DFT results

Crystal & Space group & Case & Theory & Result \\
\hline
Sn$_2$SrZn$_2$ & P2$_1$/m & (010) surface, film 4.5 angstroms in thickness & r²SCAN & work function Φ 3.61 eV \\
rocksalt indium nitride & - & substitutional F impurity at the N site, 12.5% F doping & HSE06 & theoretical ε(lowest unoccupied) − ε(highest occupied) 0.000 eV \\